crystal; space group; case; functional; result
Sn3AgAu3; Cm, #8; (100) biaxial strain, ε = +1%; DFT (r2SCAN); mean atomic volume 22 Å³/atom
La4As2SbBi; P2/m; -; DFT (PBEsol); formation energy -1.3 eV/atom